crystal	space group	case	method	mean electron mass [m_e]
Ba2TiSnO6	Pmm2	-0.8% uniaxial strain parallel to [001]	PBE	0.35